Calculations on RuO4 adsorbed on amorphous SiO2 with 4.1 Si-CH3 per nm² (1.45 nm² cell, gas at 10 Pa) with transition-state theory on ωB97M-V//r2SCAN+rVV10 (remark: not checked against measurements; a lower, reacted state exists; one patch of a glass that a learned potential made; the slab may have a lower form) yield a lg θ$_{eq}$ for molecular adsorption at 250 °C, with no reactions considered of -6.8.